First-principles data

delta-WN (space group P-6m2) | SCAN | DOS(EF) 0.494 states/eV per atom | mean carrier speed at the Fermi energy 7.287 10⁵ m/s
NaSbTe2 (space group R-3m), +1.2% uniaxial strain along [0001] | GLLB-SC | electron band mass 0.17 m₀